* TS2 for H$_{3}$PO$_{4}$-assisted Si–N hydrolysis of Si(NH$_{2}$)$_{3}$-NHBH$_{2}$ (SiBN cluster model) in water, 3 further explicit waters, etchant at 1 mol/L, associative path; at this point: 2 H transfers: ωB97M-V/SMD//B3LYP-D4 Si-N Wiberg bond order (bond to the leaving group) 0.69, IAO atomic charge at the Si centre 1.74 e, IAO atomic charge on the departing N atom -0.94 e
* fluorinated monoclinic HfO2(-111), with 18.3 F per nm², surface Hf atom (bonded to 5 F and 2 O, and to O of the adsorbate; 1.0 Å below the adsorbate-free surface's top heavy atom) beside intact adsorbed SiMe3(OMe), coverage 0.76 per nm²: HSE06 ΔSCF on r2SCAN+rVV10 geometries (remark: its lab check passed, but had no case like this; the surface is metastable, as it has a lower form; a bond of the surface opens; less sure, as electrons probably drifted into a level that the hole pulls down; less sure for a transition metal in a compound) binding energy offset of the hafnium 4f7/2 photoemission peak from the substrate's own peak 2.11 eV
* lone V ad-atom on Ru(10-10): transition-state theory on r2SCAN+rVV10 with PBEsol's prefactor (remark: this method missed its lab check on barriers; the slab's magnetism may be an artefact) per-path rate constant for hopping in the lowest-barrier direction at 25 °C 6.2e+07 s⁻¹, per-path rate constant for hopping in the lowest-barrier direction at 100 °C 5.7e+08 s⁻¹, per-path rate constant for hopping in the lowest-barrier direction at 250 °C 7.2e+09 s⁻¹, per-path rate constant for hopping in the lowest-barrier direction at 400 °C 2.9e+10 s⁻¹
* Mg3CdTe4 (space group P-43m), Pb on Mg's site, an ordered alloy: HSE06 hybrid DFT (remark: a further charge may be stable) most positive stable charge state 2 e, lowest value of q among the stable charge states 0.00 e
* dititanium nitride (space group P4$_{2}$/mnm), V_Ti–Cl complex, Cl coordinated by 5 Ti and 4 N: r2SCAN meta-GGA smallest ħω of the three localized Cl modes in a rigid host lattice 28 meV, Cl vibrational energy ħω (middle of three modes, frozen host lattice) 36 meV, highest vibrational mode energy ħω of Cl (host atoms fixed) 43 meV
* Ar segregated at the Σ5 (310)[001] symmetric tilt grain boundary in bcc Mo, solute swapped for a Mo atom 1.2 Å from the plane of the boundary, one per 0.78 nm² of boundary area: r2SCAN meta-GGA (remark: this method missed its lab check) energy of the segregated solute minus that of the solute on a substitutional site in bulk Mo -1.73 eV
* a shorted capacitor of wurtzite Al0.67Sc0.33N (0001) between Mo(110) electrodes, 8 cation planes thick, ordered alloy with zigzag chains of the rarer cation, bcc Mo strained to fit the film, abrupt single-domain model, with Nb in place of the metal of the electrode's first plane at its top interface, polarized away from the top interface, planes counted from the interface that the polarization points away from: r2SCAN+rVV10 (remark: not checked against measurements) cation ⟨q$_{Bader}$⟩ in cation layer 7 2.22 e, cation ⟨q$_{Bader}$⟩ in cation layer 8 2.03 e
* InGaZnO4 (R3m) with La on 6.25% of the In sites (7.7×10²⁰ cm⁻³), crystal with Ga and Zn in separate layers, periodic array of neutral dopants, at the undoped r2SCAN lattice, no spin-orbit coupling: LAK on r2SCAN geometries (remark: not checked against measurements) zone-folding-corrected conduction-band group velocity relative to the undoped band's, at the Fermi level that one electron per dopant would give 1.01, retained spectral weight (unfolded conduction band, at the level for 1 electron/dopant) 96 %, site-projected CB weight on La (at the filling level for 1 electron/dopant) 0.2 %, projected weight of the undoped conduction band on the atom to be replaced, at the level one electron per dopant would reach 1.8 %